Calculated properties

Crystal	System	Functional	Remark	Atoms-in-molecules (AIM) Bader charge of Zr [e]	net Bader charge of all ligands [e]	Outward movement of the Zr atom [Å]	Minimum bond length of the Zr atom to the surface [Å]	Residual coordination number of the Zr atom to the surface
bare m-ZrO2(-111) surface	top Zr atom (originally bonded to 6 O) carrying 1 CH3COO (the surface has 1 H on its O atoms), 1.33 nm^2 surface supercell	r²SCAN+rVV10	-	2.72	-0.73	0.05	2.09	6
β-ZrF4(100)	top Zr atom (originally bonded to 6 F) carrying 1 PMe3, 1.54 nm² cell	r²SCAN+rVV10	-	2.78	0.27	0.06	2.08	5
β-ZrF4 (100) surface	top Zr atom (originally bonded to 6 F) carrying 2 NH2 (the surface has 2 F fewer), 1.54 nm^2 surface supercell	r²SCAN+rVV10	a state may be metastable	2.79	-1.12	0.04	2.08	3